| crystal | system | functional | remark | result |
|---|---|---|---|---|
| 4H-SiC(0001) surface with one OH group bonded to each topmost Si | bis(cyclopentadienyl)ruthenium adsorbed, 0.98 nm² cell, gas at 10 Pa | transition-state theory on ωB97M-V//r²SCAN+rVV10 | not checked against measurements; on the hexagonally stacked one of this polytype's two terraces | log10 of the equilibrium fractional coverage by the intact molecule at 250 °C, ignoring reactions -7.1 |
| wurtzite-type CoO(0001) surface with a bridging OH coverage of 5.7 nm⁻² (model of the native oxide of Co) | MoO2Cl2 adsorbed on a full inhibitor layer of aniline (bound by aniline + OH* → C6H6N* + H2O; 3.6 per nm²), 1.40 nm² cell, gas at 10 Pa | transition-state theory on rev-vdW-DF2//r²SCAN+rVV10 | not checked against measurements; this method nearly closes the oxide's gap; with estimated vibrations | log10 of the equilibrium fractional coverage by the intact molecule at 400 °C, ignoring reactions -0.3 |
| bare Co(0001) slab | tetrakis(dimethylamido)hafnium adsorbed on a full inhibitor layer of butanal (bound by butanal → C4H7O* + ½ H2; 6.1 per nm²), 1.47 nm² cell, gas at 10 Pa | transition-state theory on optB88-vdW//r²SCAN+rVV10 | not checked against measurements; with estimated vibrations | log10 of the equilibrium fractional coverage by the intact molecule at 250 °C, ignoring reactions -8.6 |
| OH-terminated disordered RuO2 layer on Ru(0001) at 3.8 OH/nm², modelling native ruthenium oxide | MoCl5 adsorbed on a full inhibitor layer of 3-hexyne (bound by hexyne → C6H10*; 0.6 per nm²), 1.57 nm² cell, gas at 10 Pa | transition-state theory on optB88-vdW//r²SCAN+rVV10 | not checked against measurements; its electronic state is in doubt; one patch of a glass that a learned potential made; with estimated vibrations | log10 of the equilibrium fractional coverage by the intact molecule at 400 °C, ignoring reactions -0.8 |
| OH-terminated amorphous SiO2 (4.1 OH nm⁻²) | MoO2Cl2 adsorbed on a full inhibitor layer of octylphosphonic acid (bound by OctPO3H2 + OH* → PC8H18O3* + H2O; 4.1 per nm²), less one molecule per cell,, 1.45 nm² cell, gas at 10 Pa | transition-state theory on ωB97M-V//r²SCAN+rVV10 | not checked against measurements; one patch of a glass that a learned potential made; the reference layer relaxed to a lower form; the slab has a lower form; with estimated vibrations | log10 of the equilibrium fractional coverage by the intact molecule at 400 °C, ignoring reactions -10.1 |
| bare TiN(100) | Mo(CO)6 adsorbed on a full inhibitor layer of butyltrihydroxysilane (bound by Si(nBu)(OH)3 → SiC4H11O3* + ½ H2; 5.6 per nm²), 1.78 nm² cell, gas at 10 Pa | transition-state theory on rev-vdW-DF2//r²SCAN+rVV10 | not checked against measurements; with estimated vibrations | log10 of the equilibrium fractional coverage by the intact molecule at 250 °C, ignoring reactions -10.9 |
| bare Ru(0001) slab | H2O adsorbed on a full inhibitor layer of butanoic acid (bound by nPrCOOH → C4H7O2* + ½ H2; 6.3 per nm²), 1.57 nm² cell, gas at 10 Pa | transition-state theory on optB88-vdW//r²SCAN+rVV10 | r2SCAN+rVV10 missed its lab check on layers' densities and losses; includes a rearrangement of the surface | log10 of the equilibrium fractional coverage by the intact molecule at 250 °C, ignoring reactions -5.8 |
| hydroxylated wz-ZnO(0001) slab with a bridging OH surface density of 5.6 nm⁻² | HfCl4 adsorbed on a full inhibitor layer of butanethiol (bound by BuSH + OH* → C4H9S* + H2O; 5.5 per nm²), less one molecule per cell,, 1.44 nm² cell, gas at 10 Pa | transition-state theory on rev-vdW-DF2//r²SCAN+rVV10 | not checked against measurements; the polar slab has an unscreened field; with estimated vibrations | log10 of the equilibrium fractional coverage by the intact molecule at 250 °C, ignoring reactions -10.7 |
| bare Cu(100) slab | MoCl5 adsorbed on a full inhibitor layer of aniline (bound by aniline → C6H6N* + ½ H2; 3.9 per nm²), less one molecule per cell,, 1.01 nm² cell, gas at 10 Pa | transition-state theory on r²SCAN+rVV10 | not checked against measurements; the inhibitors move aside, over an unknown barrier; with estimated vibrations | log10 of the equilibrium fractional coverage by the intact molecule at 400 °C, ignoring reactions 0.0 |
| Mo native oxide, modeled as a-MoO3 with 4.1 OH/nm² | bis(ethylcyclopentadienyl)ruthenium adsorbed on a full inhibitor layer of ethanol (bound by EtOH + OH* → C2H5O* + H2O; 3.4 per nm²), 1.46 nm² cell, gas at 10 Pa | transition-state theory on optB88-vdW//r²SCAN+rVV10 | not checked against measurements; its electronic state is in doubt; one patch of a glass that a learned potential made; with estimated vibrations | log10 of the equilibrium fractional coverage by the intact molecule at 250 °C, ignoring reactions -2.0 |
| amorphous Ta2O5 with an OH density of 4.7 per nm², holding the product of O-H* + MoO2Br2 → O-MoO2Br* + HBr | H2 adsorbed, 1.27 nm² cell, gas at 10 Pa | transition-state theory on r²SCAN+rVV10 | not checked against measurements; one patch of a glass that a learned potential made; the precursor's own reaction is doubtful; the reference surface relaxed to a lower form; the slab has a lower form | log10 of the equilibrium fractional coverage by the intact molecule at 250 °C, ignoring reactions -7.1 |
| OH-terminated amorphous HfO2 (6.7 OH nm⁻²) | (cyclopentadienyl)trimethoxohafnium adsorbed on a full inhibitor layer of (dimethylamino)trimethylsilane (bound by SiMe3(NMe2) + H* → SiC3H9* + C2H7N; 2.5 per nm²), 1.19 nm² cell, gas at 10 Pa | transition-state theory on rev-vdW-DF2//r²SCAN+rVV10 | not checked against measurements; one patch of a glass that a learned potential made; with estimated vibrations | log10 of the equilibrium fractional coverage by the intact molecule at 250 °C, ignoring reactions -8.3 |
| a-Al2O3 with 7.2 OH nm⁻², bearing O-Ru(C5H5)* from O-H* + RuCp2 → O-Ru(C5H5)* + CpH | H2 adsorbed, 1.11 nm² cell, gas at 10 Pa | transition-state theory on ωB97M-V//r²SCAN+rVV10 | not checked against measurements; a bond of the adsorbed molecule is much longer than in the gas; one patch of a glass that a learned potential made; the slab has a lower form | log10 of the equilibrium fractional coverage by the intact molecule at 250 °C, ignoring reactions -9.5 |
| bare Mo(110) slab | MoF6 adsorbed on a full inhibitor layer of pyridine (bound by pyridine → C5H4N* + ½ H2; 4.6 per nm²), 1.54 nm² cell, gas at 10 Pa | transition-state theory on r²SCAN+rVV10 | not checked against measurements; each molecule is taken to wait as the bound ion; the adsorbed precursor is ionized, so this holds only at about one per cell; with estimated vibrations | log10 of the equilibrium fractional coverage by the intact molecule at 400 °C, ignoring reactions 0.0 |
| β-Si3N4(0001) with 6.0 OH and 6.0 NH per nm², carrying the product of O-H* + Ru(EtCp)(NC4H4) → O-Ru(EtCp)* + pyrrole | H2 adsorbed, 1.50 nm² cell, gas at 10 Pa | transition-state theory on r²SCAN+rVV10 | not checked against measurements; the slab has a lower form | log10 of the equilibrium fractional coverage by the intact molecule at 250 °C, ignoring reactions -5.0 |
| bare W(110) slab | dimethylbis(methylcyclopentadienyl)hafnium adsorbed on a full inhibitor layer of (dimethylamino)trimethylsilane (bound by SiMe3(NMe2) → SiC5H14N* + ½ H2; 2.0 per nm²), less one molecule per cell,, 1.48 nm² cell, gas at 10 Pa | transition-state theory on r²SCAN+rVV10 | not checked against measurements; with estimated vibrations | log10 of the equilibrium fractional coverage by the intact molecule at 250 °C, ignoring reactions 0.0 |
| bare Ir(111) slab | tricarbonyl(trimethylenemethane)ruthenium adsorbed on a full inhibitor layer of aniline (bound by aniline → aniline*; 1.3 per nm²), 1.59 nm² cell, gas at 10 Pa | transition-state theory on rev-vdW-DF2//r²SCAN+rVV10 | not checked against measurements; with estimated vibrations | log10 of the equilibrium fractional coverage by the intact molecule at 250 °C, ignoring reactions -7.8 |
| clean distorted cubic-phase TaN(100) | MoCl5 adsorbed on a full inhibitor layer of (dimethylamino)trimethylsilane (bound by SiMe3(NMe2) → SiC5H14N* + ½ H2; 1.9 per nm²), less one molecule per cell,, 1.54 nm² cell, gas at 10 Pa | transition-state theory on r²SCAN+rVV10 | not checked against measurements; its electronic state is in doubt; the ideal slab's distortion is peculiar to this cell; with estimated vibrations | log10 of the equilibrium fractional coverage by the intact molecule at 400 °C, ignoring reactions 0.0 |
| bare Pt(111) | tetrakis(dimethylamido)hafnium adsorbed on a full inhibitor layer of pyridine (bound by pyridine → C5H4N* + ½ H2; 4.2 per nm²), 1.67 nm² cell, gas at 10 Pa | transition-state theory on r²SCAN+rVV10 | not checked against measurements; with estimated vibrations | log10 of the equilibrium fractional coverage by the intact molecule at 250 °C, ignoring reactions -9.3 |
| bare TiC(100) | bis(ethylcyclopentadienyl)ruthenium adsorbed on a full inhibitor layer of butanethiol (bound by BuSH → C4H9S* + H*; 2.5 per nm²), less one molecule per cell,, 1.21 nm² cell, gas at 10 Pa | transition-state theory on r²SCAN+rVV10 | not checked against measurements; with estimated vibrations | log10 of the equilibrium fractional coverage by the intact molecule at 250 °C, ignoring reactions -3.4 |
| amorphous WO3 with 4.1 OH per nm² (a model of tungsten's native oxide), carrying the product of O-H* + Ru(cymene)(chd) → O-Ru(chd)(cymene·H)* | H2 adsorbed, 1.46 nm² cell, gas at 10 Pa | transition-state theory on HSE06-D3(BJ)//r²SCAN+rVV10 | not checked against measurements; one patch of a glass that a learned potential made | log10 of the equilibrium fractional coverage by the intact molecule at 250 °C, ignoring reactions -6.9 |
| bare (001) face of TiSi2 in the C54 structure (Strukturbericht notation) | tris(acetylacetonato)ruthenium adsorbed, 1.57 nm² cell, gas at 10 Pa | transition-state theory on rev-vdW-DF2//r²SCAN+rVV10 | not checked against measurements; crowded by its periodic images; the adsorbed molecule has a nearly broken bond; the slab has a lower form | log10 of the equilibrium fractional coverage by the intact molecule at 250 °C, ignoring reactions 0.0 |
| Cu2O(100) with 5.6 bridging OH per nm² (a model of copper's native oxide), carrying the product of MoCp2H2 → MoH(C5H5)2* + H* | H2 adsorbed, 1.43 nm² cell, gas at 10 Pa | transition-state theory on HSE06-D3(BJ)//r²SCAN+rVV10 | not checked against measurements | log10 of the equilibrium fractional coverage by the intact molecule at 250 °C, ignoring reactions -6.9 |